First-principles data

## La₂Al₂SeS₃ (Cm, No. 8)
DFT-PBEsol results
polycrystalline shear wave velocity: 2.983 km s⁻¹
Debye temperature (elastic): 351.1 K

## Na₂AcYTeS₃ (Pm, No. 6)
PET-OMat-S (machine-learned potential) results
polycrystalline shear wave velocity: 2.128 km s⁻¹
Debye temperature (elastic): 233.4 K

## Ra2SO (Imm2)
DFT-PBEsol results
polycrystalline shear wave velocity: 1.357 km s⁻¹
Debye temperature (elastic): 148.3 K
hole conductivity effective mass (directional harmonic mean): 0.953 m₀

## Cs₂RbAuC₄N₄ (Cc, No. 9)
DFT-PBEsol results
polycrystalline shear wave velocity: 1.090 km s⁻¹
Debye temperature (elastic): 126.8 K

## ZnCdAs₂O₇ (Cc, No. 9)
DFT-PBEsol results
polycrystalline shear wave velocity: 2.378 km s⁻¹
Debye temperature (elastic): 340.8 K

## ScYPtGa (Amm2)
DFT-HSE06 results
polycrystalline shear wave velocity: 2.091 km s⁻¹
Debye temperature (elastic): 252.4 K

## CsCl-type ScPt
DFT-PBEsol results
polycrystalline shear wave velocity: 1.970 km s⁻¹
Debye temperature (elastic): 255.3 K
observed: Debye temperature = 227 K (CsCl type, calorimetric, extrapolated to 0 K)

## Sc4IrAu (P4/mmm)
DFT-HSE06 results
polycrystalline shear wave velocity: 2.271 km s⁻¹
Debye temperature (elastic): 275.4 K

## Cs₂Rb₆TeSe₃ (Fmm2, No. 42)
SevenNet-0 (machine-learned potential) results
polycrystalline shear wave velocity: 1.230 km s⁻¹
Debye temperature (elastic): 112.4 K

## Na₂AcYTe₄ (P2/m, No. 10)
DFT-PBEsol results
polycrystalline shear wave velocity: 1.761 km s⁻¹
Debye temperature (elastic): 181.2 K

## Sn₃As₂Se₅S (P1, No. 1)
DFT-r2SCAN results
polycrystalline shear wave velocity: 1.476 km s⁻¹
Debye temperature (elastic): 161.9 K

## GaAl₂B₂N₅ (Imm2, No. 44)
DFT-PBEsol results
polycrystalline shear wave velocity: 6.241 km s⁻¹
Debye temperature (elastic): 1004 K

## Sr3CaRh6Zn2 (R3m)
PET-OMat-S (machine-learned potential) results
polycrystalline shear wave velocity: 2.153 km s⁻¹
Debye temperature (elastic): 267.7 K

## Al₄NPAs₂ (P4̄m2, No. 115)
DFT-PBEsol results
polycrystalline shear wave velocity: 3.711 km s⁻¹
Debye temperature (elastic): 467.2 K

## InGaSb₂ (Cm, No. 8)
PET-OMat-S+D3(BJ) (machine-learned potential) results
polycrystalline shear wave velocity: 1.985 km s⁻¹
Debye temperature (elastic): 207.9 K

## Rb3NaLiI5 (Imm2)
DFT-PBEsol results
polycrystalline shear wave velocity: 1.300 km s⁻¹
Debye temperature (elastic): 127.8 K

## SrMgO4 (C2)
DFT-PBEsol results
polycrystalline shear wave velocity: 3.095 km s⁻¹
Debye temperature (elastic): 450.1 K

## Zn₃STeSe (Cc, No. 9)
PET-OMAD-S (machine-learned potential) results
polycrystalline shear wave velocity: 2.310 km s⁻¹
Debye temperature (elastic): 270.3 K

## AgZnVS₃O (P1, No. 1)
DFT-PBEsol results
polycrystalline shear wave velocity: 1.728 km s⁻¹
Debye temperature (elastic): 208.0 K

## Be₂Zn₃CdTe₆ (P1, No. 1)
SevenNet-0 (machine-learned potential) results
polycrystalline shear wave velocity: 1.663 km s⁻¹
Debye temperature (elastic): 183.3 K

## MgAlGaSnAs₄ (I4̄, No. 82)
PBE0 results
polycrystalline shear wave velocity: 2.753 km s⁻¹
Debye temperature (elastic): 311.6 K

## Nb₂CSi (Pmm2, No. 25)
DFT-HSE06 results
polycrystalline shear wave velocity: 3.379 km s⁻¹
Debye temperature (elastic): 465.3 K

## AuAlSeS (P2, No. 3)
SevenNet-0 (machine-learned potential) results
polycrystalline shear wave velocity: 1.923 km s⁻¹
Debye temperature (elastic): 232.6 K

## Cu₂PdSn (P4/mmm, No. 123)
PET-OMAD-S (machine-learned potential) results
polycrystalline shear wave velocity: 1.844 km s⁻¹
Debye temperature (elastic): 254.5 K

## Ba₂Cu₂STeSe (Cm, No. 8)
PET-OMAD-S (machine-learned potential) results
polycrystalline shear wave velocity: 1.829 km s⁻¹
Debye temperature (elastic): 207.8 K

## La₄Se₃S₃ (Pmc2₁, No. 26)
MACE-MPA-0+D3(BJ) (machine-learned potential) results
polycrystalline shear wave velocity: 2.351 km s⁻¹
Debye temperature (elastic): 264.4 K

## SrGa₄Se₇ (C2/c, No. 15)
DFT-PBEsol results
polycrystalline shear wave velocity: 1.761 km s⁻¹
Debye temperature (elastic): 193.7 K

## FeAuNi (I4mm, No. 107)
DFT-HSE06 results
polycrystalline shear wave velocity: 2.022 km s⁻¹
Debye temperature (elastic): 278.8 K

## BeAl₂Te₃Se (P1, No. 1)
DFT-PBEsol results
polycrystalline shear wave velocity: 2.315 km s⁻¹
Debye temperature (elastic): 256.2 K

## Mg2SiGeAs4 (I-4)
PET-OMAD-S (machine-learned potential) results
polycrystalline shear wave velocity: 2.533 km s⁻¹
Debye temperature (elastic): 292.4 K

## InB₂AlP₄ (Pm, No. 6)
PET-OMat-S (machine-learned potential) results
polycrystalline shear wave velocity: 3.998 km s⁻¹
Debye temperature (elastic): 511.9 K

## Na₂GeBr₂Cl₂ (Cmmm, No. 65)
DFT (LDA) results
polycrystalline shear wave velocity: 1.841 km s⁻¹
Debye temperature (elastic): 210.4 K